DFT results

crystal, space group, case, functional, remark, surface energy [J/m²]
Co2Ni6Pd(001) surface, "C2/m, monoclinic", d_slab = 14.2 Å, HSE06, doubtful: it includes the strain energy of another functional's geometry, 2.00
AgIn3, P-6m2, "(11-20) surface, 8.1 Å film", SCAN+rVV10, doubtful: it includes the strain energy of another functional's geometry, 0.42
AgCl3Mg(110) surface, "P2_1/m, monoclinic", d_slab = 13.1 Å, PBEsol, -, 0.20
CaZn2Si2, I4/mmm, "(100) surface, 4.2 Å film", r²SCAN+D3(BJ)-ATM, -, 1.14
CFe2Ge2ScY(010) surface, "Cm, monoclinic", d_slab = 9.6 Å, MACE-MPA-0 (machine-learned potential), -, 1.68
Al3CuRu2(010) surface, "Cmmm, orthorhombic", d_slab = 6.2 Å, vdW-DF-cx, doubtful: it includes the strain energy of another functional's geometry, 2.45
MoV(110) surface, "Pm-3m, cubic", d_slab = 10.7 Å, HSE06, doubtful: it includes the strain energy of another functional's geometry, 3.05
Cr2HfN4V(11-20) surface, "R3m, rhombohedral", d_slab = 6.0 Å, PET-OMat-S (machine-learned potential), -, 1.83
As2CsRu2(101) surface, "I4/mmm, tetragonal", d_slab = 11.6 Å, PBEsol, -, 1.17
HoLiSe2(11-20) surface, "R-3m, rhombohedral", d_slab = 4.0 Å, PBEsol, -, 0.67
Ba2GePd(11-20) surface, "R3m, rhombohedral", d_slab = 9.0 Å, PET-MAD-S 1.6 (machine-learned potential), -, 0.54
Cs2PdS2(010) surface, "Immm, orthorhombic", d_slab = 7.4 Å, HSE06, -, 0.39